| crystal | space group | functional | ΔHf [eV per atom] |
|---|---|---|---|
| TaTiCN | P4/mmm | DFT-r2SCAN | -1.2 |